Computed values

Ir2 Mn1 Sn1 [Pmmm] was studied in r²SCAN, where its density equals 15.02 g cm⁻³, its energy relative to the most stable decomposition products equals 101 meV per atom, its cohesive energy equals 5.45 eV/atom and its DOS at the Fermi level equals 0.22 per eV per atom.
Within r2SCAN+U, Er8 Mn7 O24 [P$\bar{1}$] is found to have a density of 8.17 g cm⁻³, an energy relative to the most stable decomposition products of 36 meV per atom and a DOS at the Fermi level of 0.06 per eV per atom.
Bi2MoO5 [P1] was studied in r2SCAN+rVV10, where its density equals 8.13 g cm⁻³.
Within r2SCAN+U, F4 O1 Rh1 V1 [P$\bar{1}$] is found to have a density of 4.46 g cm⁻³, an energy relative to the most stable decomposition products of 340 meV per atom and a DOS at the Fermi level of 0.22 per eV per atom.
Within r²SCAN, gadolinium monoxide [P2$_1$/m] is found to have a density of 6.52 g cm⁻³, a cohesive energy of 6.49 eV/atom and a DOS at the Fermi level of 0.117 per eV per atom.
Au1 Mn5 Pd2 [P4/mmm] was studied in r²SCAN, where its density equals 9.38 g cm⁻³, its energy relative to the most stable decomposition products equals 51 meV per atom, its cohesive energy equals 3.82 eV/atom and its DOS at the Fermi level equals 0.50 per eV per atom.
Within r2SCAN+U, CoCO3 [R-3c] is found to have a density of 4.22 g cm⁻³ and an energy relative to the most stable decomposition products of -152 meV per atom. When it is measured, the density is 4.13 g/cm³ (288 to 298 K).
Within r²SCAN, chromium(III) selenide [P$\bar{3}$1c] is found to have a density of 5.53 g cm⁻³, an energy relative to the most stable decomposition products of -26 meV per atom, a cohesive energy of 3.75 eV/atom and a DOS at the Fermi level of 0.03 per eV per atom. In the lab, Cr2Se3 (M (monoclinic, I2/m), C2/m) shows a density of 5.8 g/cm³. In the lab, Cr2Se3 (phase not stated) shows a cohesive energy of 3.47 eV per atom (heats of formation).